DFT-LDA gives In4GaAlP6 in Pm a calculated band gap of 0.72 eV.